Calculated properties

r2SCAN run on monoclinic HfO₂ (space group P2₁/c), Co dopant on a Hf site, N↑ − N↓ equivalent to 3 μB at q = +2 and 2 μB at q = +1, higher-lying local minimum at q = +1 (remark: the same atoms are lower as another defect; the spin is unsure; one charge would lose its carrier to a band; such energies were too low in their lab check) finished: vertical emission energy for radiative electron capture at charge state +2 = 4.14 eV
r2SCAN ΔSCF on r2SCAN+rVV10 geometries run on amorphous Al₂O₃ with a surface OH density of 7.2 nm⁻², F atom (bonded to Ti, and to Al of the surface) of intact adsorbed TiF4, at a coverage of 0.90/nm² (remark: its lab check passed, but had no case like this; one small patch, and a learned potential made the glass; the surface is metastable, as it has a lower form; partly dissociated, with a bond stretched by over 18%; a bond of the surface opens) finished: F 1s core-electron binding energy (CEBE) from the adsorbate-free substrate's vacuum level on a scale anchored to one measured line = 690.04 eV
transition-state theory on r2SCAN+rVV10 run on H-terminated Si(100)-(2×1) with one H per dimer atom, reaction Si-H* + CoCp2 → Si-Co(C5H5)* + CpH (ligand exchange on a hydrogen-ended surface), in-plane supercell area 1.18 nm² (remark: not checked against measurements; a spin crossing wasn't calculated; the products lie above the transition state) finished: log10[k(100 °C)/s⁻¹], starting from the adsorbed state = -4.9, log10[k(200 °C)/s⁻¹], starting from the adsorbed state = -1.1, log10[k(300 °C)/s⁻¹], starting from the adsorbed state = 1.4, log10[k(400 °C)/s⁻¹], starting from the adsorbed state = 3.2
r2SCAN+rVV10 run on tetragonal (P42/nmc) phase of HfO₂ doped with Sr on 9.38% of cation sites, with 4.69% of the O sites vacant for charge compensation, stress-free, Hf₂₉Sr₃O₆₁ SQS supercell, one configuration (remark: the tetragonal cell is distorted, and is tetragonal only on average) finished: density ρ = 9.886 g/cm3, effective IR-active phonon frequency = 257 cm^-1